At the transition-state theory on ωB97M-V//r2SCAN+rVV10 level, the reaction OH* + MeSH → SMe* + H2O (MeSH = methanethiol) on amorphous SiO2 film surface with an areal OH density of 4.1/nm² (1.45 nm² supercell, gas pressure 10 Pa) (remark: r2SCAN+rVV10 missed its lab check on sticking probabilities; one patch of a glass that a learned potential made; the adsorbed and transition states count from slightly different forms of the surface; the reference surface relaxed to a lower form; the slab has a lower form) shows a log10 of the net rate per site in s⁻¹, ignoring competing reactions (150 °C) of -16.5, a log10 of the net rate per site in s⁻¹, ignoring competing reactions (250 °C) of -13.5, a log10 of the net rate per site in s⁻¹, ignoring competing reactions (350 °C) of -11.4 and a log10 of the net rate per site in s⁻¹, ignoring competing reactions (450 °C) of -9.8.

At the transition-state theory on HSE06-D3(BJ)//r2SCAN+rVV10 level, the reaction [C4H7O2]* + Ru(EtCp)2 → EtCp* + [C4H7O2]Ru(EtCp) (Ru(EtCp)2 = bis(ethylcyclopentadienyl)ruthenium) at a full inhibitor layer of butanoic acid (bound by nPrCOOH + NH2* → C4H7O2* + NH3; 4.3 per nm²) on amorphous Si3N4 with 4.3 NH2 and 4.3 NH per nm² (1.16 nm² cell, gas at 10 Pa) (remark: not checked against measurements; from a constrained structure, not a true saddle; its edge-sharing tetrahedra may be unusually reactive; one patch of a glass that a learned potential made; the final products' energy is unknown; the slab has a lower form; with estimated vibrations) shows a log10 of the net rate per site in s⁻¹, ignoring competing reactions (150 °C) of -95.1, a log10 of the net rate per site in s⁻¹, ignoring competing reactions (250 °C) of -77.2 and a log10 of the net rate per site in s⁻¹, ignoring competing reactions (350 °C) of -65.0.

According to transition-state theory on HSE06-D3(BJ)//r2SCAN+rVV10, the reaction C6H13S* + H2 → HexSH + H* at a full inhibitor layer of hexanethiol (bound by HexSH + OH* → C6H13S* + H2O; 4.5 per nm²) on amorphous Al2O3 film surface with an areal OH density of 7.2/nm² (1.11 nm² supercell, gas pressure 10 Pa) (remark: r2SCAN+rVV10 missed its lab check on layers' densities and losses; an upper limit; one patch of a glass that a learned potential made; the slab has a lower form) has a log10 of the net rate per site in s⁻¹, ignoring competing reactions (150 °C) of -17.8, a log10 of the net rate per site in s⁻¹, ignoring competing reactions (250 °C) of -13.8, a log10 of the net rate per site in s⁻¹, ignoring competing reactions (350 °C) of -11.2 and a log10 of the net rate per site in s⁻¹, ignoring competing reactions (450 °C) of -9.2.

According to transition-state theory on r2SCAN+rVV10, the reaction [C2H5O]* + Hf(NEtMe)4 → NEtMe* + [C2H5O]Hf(NEtMe)3 (Hf(NEtMe)4 = tetrakis(ethylmethylamido)hafnium) at a full inhibitor layer of ethanol (bound by EtOH → C2H5O* + ½ H2; 6.7 per nm²) on clean (110) surface of tungsten (1.48 nm² supercell, gas pressure 10 Pa) (remark: not checked against measurements; a structure isn't fully relaxed; an inhibitor lifts off the surface, over an unknown barrier; from a constrained structure, not a true saddle; the final products' energy is unknown; with estimated vibrations) has a log10 of the net rate per site in s⁻¹, ignoring competing reactions (150 °C) of -54.5, a log10 of the net rate per site in s⁻¹, ignoring competing reactions (250 °C) of -45.5 and a log10 of the net rate per site in s⁻¹, ignoring competing reactions (350 °C) of -39.3.